{"formula": "amorphous SiO2 with 4.1 Si-CH3 per nm²", "case": "Xe atom (no bond to the surface) of reacted XeF2 (split into Xe (with no bond to the surface), CH3F (with CH3 from the slab, with no bond to the surface) and F (on Si)), coverage 0.69 per nm²", "xc": "PBEsol ΔSCF on r2SCAN+rVV10 geometries", "remark": "its lab check passed, but had no case like this; one small patch, and a learned potential made the glass; other products may be lower", "core-level Xe 3d5/2 binding energy (from the vacuum level of the adsorbate-free surface, calibrated to one measured line) [eV]": 675.09}
{"formula": "Si(100)-(2×1) with one OH and one H coadsorbed on each dimer in a non-alternating arrangement along the row", "case": "Xe atom (no bond to the surface) of reacted XeF2 (split into Xe (with no bond to the surface) and 2 × F (on Si)), surface coverage 0.85 nm⁻²", "xc": "r2SCAN ΔSCF on r2SCAN+rVV10 geometries", "remark": "its lab check passed, but had no case like this; other products may be lower", "core-level Xe 3d5/2 binding energy (from the vacuum level of the adsorbate-free surface, calibrated to one measured line) [eV]": 674.86}